Simulation summary

formula	symmetry	case	method	result
orthorhombic Ac$_{3}$CoO$_{6}$	Cmc2$_{1}$, orthorhombic	-	r2SCAN meta-GGA	lowest optical phonon frequency at Γ 55 1/cm
W2N	P63/mmc	dilute Zr solute	r2SCAN meta-GGA	solution enthalpy ΔH$_{sol}$ of zirconium -0.67 eV; Zr solution enthalpy at saturation 2.28 eV; ΔV per Zr atom 4.9 Å3